compound; symmetry; theory; result
WCr4Ru; F-43m; r2SCAN meta-GGA; "plasma frequency 3.62 eV; rms Fermi velocity 2.83 ×10⁵ m/s; resistivity times mean free path 11.2 ×10⁻¹⁶ Ω m²"
tetragonal PdTa6V; I4/mmm; r2SCAN meta-GGA; "plasma frequency 3.86 eV; rms Fermi velocity 3.57 ×10⁵ m/s; resistivity times mean free path 13.1 ×10⁻¹⁶ Ω m²; lowest plasma frequency 3.17 eV; highest plasma frequency 4.17 eV; resistivity times mean free path along best axis 11.3 ×10⁻¹⁶ Ω m²"
triclinic CCaCo; P-1; r2SCAN meta-GGA; "plasma frequency 2.50 eV; rms Fermi velocity 2.62 ×10⁵ m/s; resistivity times mean free path 23.8 ×10⁻¹⁶ Ω m²; lowest plasma frequency 1.12 eV; highest plasma frequency 3.98 eV; resistivity times mean free path along best axis 10.6 ×10⁻¹⁶ Ω m²"
VPd6Ga; P4/mmm; r2SCAN meta-GGA; "plasma frequency 3.33 eV; rms Fermi velocity 3.21 ×10⁵ m/s; resistivity times mean free path 16.1 ×10⁻¹⁶ Ω m²; lowest plasma frequency 2.13 eV; highest plasma frequency 3.78 eV; resistivity times mean free path along best axis 13.0 ×10⁻¹⁶ Ω m²"
tetragonal Sb3Y2Zr; I4/mmm; r2SCAN+rVV10; "plasma frequency 3.67 eV; rms Fermi velocity 6.55 ×10⁵ m/s; resistivity times mean free path 24.2 ×10⁻¹⁶ Ω m²; lowest plasma frequency 3.61 eV; highest plasma frequency 3.79 eV; resistivity times mean free path along best axis 23.9 ×10⁻¹⁶ Ω m²"
orthorhombic AuBa2Sb3; Fmmm; r2SCAN+rVV10; "plasma frequency 2.37 eV; rms Fermi velocity 4.82 ×10⁵ m/s; resistivity times mean free path 45.7 ×10⁻¹⁶ Ω m²; lowest plasma frequency 1.35 eV; highest plasma frequency 3.04 eV; resistivity times mean free path along best axis 31.7 ×10⁻¹⁶ Ω m²"
tetragonal Cd3Sr5; I4/mcm; r2SCAN meta-GGA; "plasma frequency 1.65 eV; rms Fermi velocity 2.35 ×10⁵ m/s; resistivity times mean free path 46.0 ×10⁻¹⁶ Ω m²; lowest plasma frequency 1.37 eV; highest plasma frequency 1.77 eV; resistivity times mean free path along best axis 40.8 ×10⁻¹⁶ Ω m²"
monoclinic As3Mo2; C2/m; r2SCAN meta-GGA; "plasma frequency 2.06 eV; rms Fermi velocity 2.78 ×10⁵ m/s; resistivity times mean free path 35.6 ×10⁻¹⁶ Ω m²; lowest plasma frequency 1.53 eV; highest plasma frequency 2.44 eV; resistivity times mean free path along best axis 27.8 ×10⁻¹⁶ Ω m²"
tetragonal FeIn2Ni9; P4/mmm; r2SCAN meta-GGA; "plasma frequency 4.25 eV; rms Fermi velocity 4.05 ×10⁵ m/s; resistivity times mean free path 14.2 ×10⁻¹⁶ Ω m²; lowest plasma frequency 3.87 eV; highest plasma frequency 4.43 eV; resistivity times mean free path along best axis 13.1 ×10⁻¹⁶ Ω m²"
monoclinic CeNa3Se6V2; C2/m; r2SCAN meta-GGA; "plasma frequency 0.38 eV; rms Fermi velocity 0.57 ×10⁵ m/s; resistivity times mean free path 216 ×10⁻¹⁶ Ω m²; lowest plasma frequency 0.27 eV; highest plasma frequency 0.47 eV; resistivity times mean free path along best axis 141 ×10⁻¹⁶ Ω m²"
orthorhombic InRaSb; Pnma; r2SCAN+rVV10; "plasma frequency 0.93 eV; rms Fermi velocity 4.80 ×10⁵ m/s; resistivity times mean free path 291 ×10⁻¹⁶ Ω m²; lowest plasma frequency 0.55 eV; highest plasma frequency 1.30 eV; resistivity times mean free path along best axis 162 ×10⁻¹⁶ Ω m²"
Sc2Zn5Ga; Cmcm; r2SCAN meta-GGA; "plasma frequency 3.51 eV; rms Fermi velocity 4.09 ×10⁵ m/s; resistivity times mean free path 17.6 ×10⁻¹⁶ Ω m²; lowest plasma frequency 3.11 eV; highest plasma frequency 4.10 eV; resistivity times mean free path along best axis 13.5 ×10⁻¹⁶ Ω m²"
hexagonal ordered Mg0.5Zn1.5Ni; P6/mmm; r2SCAN meta-GGA; "plasma frequency 4.74 eV; rms Fermi velocity 4.73 ×10⁵ m/s; resistivity times mean free path 11.8 ×10⁻¹⁶ Ω m²; lowest plasma frequency 3.89 eV; highest plasma frequency 6.09 eV; resistivity times mean free path along best axis 8.61 ×10⁻¹⁶ Ω m²"
orthorhombic NbNiTa; Fddd; r2SCAN meta-GGA; "plasma frequency 2.81 eV; rms Fermi velocity 2.00 ×10⁵ m/s; resistivity times mean free path 13.9 ×10⁻¹⁶ Ω m²; lowest plasma frequency 2.50 eV; highest plasma frequency 2.97 eV; resistivity times mean free path along best axis 12.1 ×10⁻¹⁶ Ω m²"
hexagonal FTeU; P-6m2; r2SCAN meta-GGA; "plasma frequency 0.40 eV; rms Fermi velocity 2.11 ×10⁵ m/s; resistivity times mean free path 743 ×10⁻¹⁶ Ω m²; lowest plasma frequency 0.27 eV; highest plasma frequency 0.58 eV; resistivity times mean free path along best axis 374 ×10⁻¹⁶ Ω m²"
monoclinic Ca3In2Zn4; C2/m; r2SCAN meta-GGA; "plasma frequency 4.38 eV; rms Fermi velocity 6.53 ×10⁵ m/s; resistivity times mean free path 18.1 ×10⁻¹⁶ Ω m²; lowest plasma frequency 3.58 eV; highest plasma frequency 4.95 eV; resistivity times mean free path along best axis 15.3 ×10⁻¹⁶ Ω m²"